First-principles data

orthorhombic Ti3CBi [Cmcm, #63] | DFT (r2SCAN) | average volume per atom: 16.2 Å^3/atom
rhombohedral ScCr(BO3)2 [R-3, #148] | DFT (r2SCAN) | frequency of the softest optical mode at the Brillouin-zone center: 217 cm^-1